[r2SCAN meta-GGA] quartz (silicon dioxide) (P3₂21), F–Zr defect pair (Fᵢ–Zr_{Si}), global-minimum configuration found for each charge state (remark: not checked against measurements): defect relaxation volume for q = 0 = 29.6 Å^3